First-principles data

r2SCAN on r2SCAN+rVV10 geometries predicts that an N atom (in C16H40N4Ta, which has no bond to the surface; bonded to C and Ta) of reacted Ta(NtBu)(NEt2)3 (turned into C16H40N4Ta (with H from the slab, with no bond to the surface)) on β-Si3N4(0001) with 6.0 OH and 6.0 NH per nm² (coverage 0.67 per nm²) (remark: the surface is metastable, as it has a lower form; other products may be lower) has a Bader charge of N (ground state) of -1.27 e, a Bader charge of N (with the core hole, counting its charge) of -1.13 e and an adsorbate's gain of Bader electrons with the core hole (which overstates the charge transfer) of 0.06.